According to DFT (r2SCAN), trigonal Ge₆SiSn (P3m1) has a lowest optical phonon frequency at Γ (imaginary shown as negative) of 45.70 1/cm.
At the MACE-MPA-0 (machine-learned potential) level, Ti3CuZn2 (P4/mmm) shows a lowest optical phonon frequency at Γ (imaginary shown as negative) of 100.1 1/cm.
According to hybrid DFT (HSE06), tetragonal CaInNSr₂ (P4/mmm) has a lowest optical phonon frequency at Γ (imaginary shown as negative) of 76.32 1/cm.
At the PET-OMat-S (machine-learned potential) level, L12 Ni₃Pt (Pm3̄m) (+1% biaxial strain in the (110) plane) shows a lowest optical phonon frequency at Γ (imaginary shown as negative) of 146.7 1/cm.
At the SevenNet-l3i5 (machine-learned potential) level, hexagonal GePd₂ (+3.6% shear strain between [0001] and [11-20]) shows a lowest optical phonon frequency at Γ (imaginary shown as negative) of 37.24 1/cm.
According to DFT (PBEsol), tetragonal Ge₂IrLaSi (I4mm) has a lowest optical phonon frequency at Γ (imaginary shown as negative) of 101.5 1/cm, a basal-plane resistivity due to electron-phonon scattering at room temperature of 24.80 μΩ·cm, a phonon contribution to the c-axis resistivity at room temperature of 19.19 μΩ·cm, an EPC constant λ of 0.352 and an electron mean free path (EMFP) at room temperature of 8.909 nm.
At the PET-OMAD-S (machine-learned potential) level, monoclinic C₃GeSi₅Sn₃ (Cm) shows a lowest optical phonon frequency at Γ (imaginary shown as negative) of 100.6 1/cm.
At the DFT (PBEsol) level, tetragonal Al₄InSb₅ (I4̄m2) (-0.8% biaxial strain in the (001) plane) shows a lowest optical phonon frequency at Γ (imaginary shown as negative) of 38.31 1/cm.